DFT results

GGA-PBEsol predicts that Cd_i^{0} in CsCd4P3 in P4/mmm, no. 123 (32-atom supercell, referenced to the pure elements) has a formation enthalpy of 2.01 eV.
PBEsol+SOC gives TlMnCl3(001) surface in Pnma, no. 62 (7.2 Å thick film) a largest local spin magnetic moment μ_spin of 4.443 μB and a largest orbital moment magnitude on any atom of 0.003 μB.
rVV10 predicts that Vac_W^{0} in ordered Ta0.5Nb0.5WS4 in P-6m2, no. 187 (supercell size: 48 atoms) has a mean density of states in a window of roughly ±0.4 eV centred on E_F of 0.524 states/eV per atom.
MS2 gives CsTlTaCl6 in P3m1 a ΔE_f of -1.47 eV atom⁻¹.
HSE gives a (100) film of TiAu (≈14 Å thick, Au → Pt substitution at the outermost Au sites) a mean density of states in a window of roughly ±0.2 eV centred on E_F of 0.524 states/eV per atom, a spin polarization near E_F of 15.29 % and a largest local spin magnetic moment μ_spin of 1.314 μB.
GGA-PBEsol gives F_i^{0} in Cd5Zn2Se3Te4 in P1, no. 1 (supercell size: 28 atoms) a calculated largest E_g near the Fermi energy of 0.657 eV and a calculated HOMO-LUMO gap of 0.000 eV.
GGA-PBEsol gives MgV2HfO6 in R3 a largest local spin magnetic moment μ_spin of 1.585 μB.
HSE gives a sheet of SnMoSe4 in Cm, no. 8 (1 ML) a workfunction of 5.65 eV.